DFT results

At the RPA@r²SCAN level, SrAuP (P6̄m2, #187) shows an E_f of -0.93 eV atom⁻¹.
According to MS-PBEl, Pb3SiGe4 (Amm2) has an E_f of 0.28 eV atom⁻¹.
At the LAK level, TiCuGe (P6̄2m, #189) (remark: doubtful: it includes the strain energy of another functional's geometry) shows an E_f of -0.35 eV atom⁻¹.
At the AM05 level, InGa₂ (I4/mmm, #139) shows an E_f of 0.02 eV atom⁻¹.
At the PET-OMat-S (machine-learned potential) level, La₂Si₂Te (R3̄m, #166) shows an E_f of -1.09 eV atom⁻¹.
According to LDA, LiPS (P2₁/m, #11) has an E_f of -0.72 eV atom⁻¹.
At the PBEsol level, BeZnGeSiAs₄ (I4̄, #82) shows an E_f of -0.16 eV atom⁻¹.
According to PET-OMat-S (machine-learned potential), Y₃As₂ (R3̄m, #166) has an E_f of -1.17 eV atom⁻¹.
At the PET-OMat-S (machine-learned potential) level, Au₄Al₃ (I4/mmm, #139) shows an E_f of -0.38 eV atom⁻¹.
According to PBEsol, In₂GaAlSb₄ (R3m, #160) has an E_f of -0.08 eV atom⁻¹.
According to r2SCAN, Rb₂LaScS₄ (P3̄m1, #164) has an E_f of -2.06 eV atom⁻¹.
According to r2SCAN, Mg₃CdSTe₃ (R3m, #160) has an E_f of -1.03 eV atom⁻¹.
According to RPA@r²SCAN, V5Au (Cmmm) has an E_f of -0.04 eV atom⁻¹.
According to optB88-vdW, barium dichloride (P6̄2m, #189) has an E_f of -2.92 eV atom⁻¹. In the lab, BaCl2 (α, Pnma) shows a formation enthalpy of -858.6 kJ/mol (298.15 K, solution calorimetry).
At the revTPSS level, BAl₄As₅ (I4̄, #82) (remark: doubtful: it includes the strain energy of another functional's geometry) shows an E_f of -0.30 eV atom⁻¹.
According to PET-MAD-S 1.6 (machine-learned potential), Cs₂BaSrF₆ (Fm3̄m, #225) has an E_f of -3.65 eV atom⁻¹.
According to r2SCAN, Mg₂Mn₂SiGe (Imma, #74) (remark: not the ground state) has an E_f of -0.24 eV atom⁻¹.
At the r2SCAN level, HgLaScCd (F-43m) shows an E_f of -0.39 eV atom⁻¹.
At the WC level, BaSrMgB2S6 (Cm) shows an E_f of -1.43 eV atom⁻¹.
At the SevenNet-0 (machine-learned potential) level, Rb2ZnO2 (Ibam) shows an E_f of -1.28 eV atom⁻¹.
According to PET-OMAD-S (machine-learned potential), CsKH₄N₂ (Pm, #6) has an E_f of -0.40 eV atom⁻¹.
At the LDA level, Y₃SiC (Pm3̄m, #221) shows an E_f of -0.57 eV atom⁻¹.
According to r2SCAN, La₂NiCu (Amm2, #38) has an E_f of -0.20 eV atom⁻¹.
According to RPA@r²SCAN, Nb₂Zn (I4/mmm, #139) has an E_f of 0.03 eV atom⁻¹.
According to SevenNet-l3i5 (machine-learned potential), CsRbOsO2F4 (Cm) has an E_f of -2.06 eV atom⁻¹.
According to PBEsol, ZrMoC₂ (P6₃/mmc, #194) has an E_f of -0.60 eV atom⁻¹.
At the SevenNet-0 (machine-learned potential) level, CsRbH₂Cl₄ (I422, #97) shows an E_f of -1.32 eV atom⁻¹.
At the HSE06 level, CsNbF₃ (Pm3̄m, #221) shows an E_f of -2.07 eV atom⁻¹.
According to MACE-MPA-0 (machine-learned potential), Li₃NbSe₂Te₂ (Cmm2, #35) has an E_f of -0.89 eV atom⁻¹.
According to HSE06, sodium tetrahydridogallate (F4̄3m, #216) has an E_f of -0.06 eV atom⁻¹.
At the PET-OMat-S (machine-learned potential) level, La₅YAl₂C₂ (I4/mmm, #139) shows an E_f of -0.25 eV atom⁻¹.
At the PET-OMat-S (machine-learned potential) level, Hf₃Al₄B₂ (R32, #155) shows an E_f of -0.20 eV atom⁻¹.